According to DFT-PBEsol, Ir2AgCu3Al2 [R3m] (on the lattice of Ni2AgCu3Al2) has a density of states within about 0.2 eV of the Fermi level of 0.417 states/eV per atom.
According to DFT-PBEsol, tetragonal Au2LaGeSb [P4/nmm] has a density of states within about 0.2 eV of the Fermi level of 0.329 states/eV per atom.
According to TM, tetragonal Mg2SiO4 [I4/mmm] has a formation energy of -2.60 eV per atom. In experiments on Mg2SiO4 (forsterite, Pnma), the formation enthalpy is -519.8 kcal/mol.
At the r2SCAN+D3(BJ) level, WSSe [P-6m2] (+1% biaxial strain in the (0001) plane) shows a strain normal to the (0001) plane of -0.405 %.
According to DFT (r2SCAN), monoclinic ZrAuPO5 [C2/c] has a mean distance from the Au site to its 3 nearest neighbours of 2.292 Å.
According to PET-OMat-S (machine-learned potential), tetragonal La-Co-Zn compound LaCoZn6 [P4/mmm] (remark: not the ground state) has a lowest optical phonon at the zone centre (negative if imaginary) of 46.15 cm⁻¹.
At the DFT-PBEsol level, tetragonal Ca2TeSO8 [P-4m2] shows a mean electron effective mass of 2.46 electron masses.
At the PBEsol+DMFT level, trigonal sodium chromium telluride NaCrTe2 [P-3m1] shows a largest lasting moment of a d shell in the paramagnet of 3.338 μB and a largest instantaneous moment of a d shell of 3.540 μB.
At the DFT (r2SCAN) level, L12 Pt3Sn [Pm-3m] (-2% uniaxial strain along [111]) shows a lattice constant a of 4.019 Å, a density of 18.02 g/cm³, a mean distance to the nearest neighbour of 2.816 Å, a shortest distance from Pt to its first shell of neighbours of 2.816 Å, a longest distance from Pt to its first shell of neighbours of 2.868 Å and a mean transverse strain of 0.749 %. Experimentally, unstrained Pt3Sn (L1_2, Pm-3m) has a = 4 Å.
At the WC level, monoclinic calcium lead oxide CaPb2O5 [C2/c] shows a computed smallest direct gap of 0.515 eV.
At the rSCAN level, CsCl-type ScP shows a computed band gap of 0.00 eV. Measurements on ScP (Fm-3m) find a band gap of 1.1 eV (p to d gap).
According to MS1, orthorhombic titanium nickel silicide TiNiSi4 [F222] has a computed band gap of 0.00 eV.